Calculated properties

Crystal; Case; Method; Remark; net growth per cycle (GPC) of Rh at 100 °C [atoms/nm²]
thermal ALD of Rh on Rh(111) from Rh(CH2CHCHCH2)Cp, then N2O; doses: 10 Pa for 2 s then 100 Pa for 10 s, with 5 s purges; a mean-field microkinetic model on r2SCAN+rVV10//rev-vdW-DF2 (worse than guessing on published processes); "this model missed its lab check; the precursor already loosens a ligand as it lands; the model has no sink for the precursor's carbon, so any that stays limits growth; the slab's lower magnetic state isn't used; no growth of Rh, with solid C favoured; that may be false, as this functional puts deposition too far uphill; not yet steady"; 0.00